* an O vacancy near the interface of orthorhombic HfO2(100) on amorphous SiO2, 0.3 Å into the orthorhombic HfO2 from interface 2, at a site bonded to 2 Hf + 1 Si: HISS (remark: one site in one model; a metastable level in HSE06; a nearby site is lower; a lower state of another sort isn't counted; the same calculation in HSE06 missed its lab check) position of the +1/0 level above the valence-band top of orthorhombic HfO2 3.19 eV